Calculated properties

Formula, Case, Theory, Remark, sum of the two in-plane components of the infrared intensity per cell [km/mol]
α-cristobalite SiO₂(101) slab bearing 4.9 single silanols (≡Si-OH) per square nanometer of surface, "band of the O-H stretch of OH bonded to Ge (one mode per cell) at the reacting site after the step Ge-O-H* + HfCl4 → Ge-O-HfCl3* + HCl (earlier: GeCl4 binds at O-H and loses Cl as HCl, then H2O replaces the grafted group's Cl with OH, releasing HCl (three times)), in-plane cell area of 1.6 nm²", DFT-PBEsol, "not checked against measurements; the product may have lower forms; rough, from few k-points", 180